Computed values

compound & symmetry & theory & result \\
\hline
CaC2O4N4H6 & P21/c & hybrid DFT (HSE06) & calculated smallest valence-to-conduction band separation at the same k-point 6.47 eV; calculated band-gap energy (incl. SOC) 6.41 eV \\
LuOsB4 & Pbam & DFT (r2SCAN) & shear modulus μ 191 GPa; Young's modulus (Y) 457 GPa; ν 0.20; mass per unit volume 11.4 g/cm3; bulk modulus of elasticity 252 GPa; universal anisotropy index A^U 0.07 \\
Au3SiP7 & P21/m & DFT (r2SCAN) & closest P–P contact distance 2.18 Å; first-neighbor distance r(Au–P) 2.40 Å; first-neighbor distance r(Si–P) 2.41 Å \\
Y2Pt3CuSi4 & P-4m2 & DFT (r2SCAN) & number of 4d electrons per yttrium atom in filled states 2.2; Y 4d-band center vs. EF (occupied states) -2.84 eV; number of 5d electrons per platinum atom in filled states 8.9; Pt 5d-band center vs. EF (occupied states) -4.69 eV; number of 3d electrons per copper atom in filled states 9.7; Cu 3d-band center vs. EF (occupied states) -3.52 eV \\